First-principles data

compound  system  theory  remark  static sublimation energy (no vibrations) [kJ/mol]  sublimation enthalpy at 298 K [kJ/mol]  D4 dispersion part of the static sublimation energy [kJ/mol]
solid Ni(C14H23)2 (C14H23 has SMILES CC(C)c1cc(C(C)C)c(C(C)C)[cH-]1)  molecular crystal, space group P-1, 1 formula unit per primitive cell  PBE0-D4//rev-vdW-DF2  the same calculation in rev-vdW-DF2 missed its lab check on differences between like compounds  116.4  113.4  147.4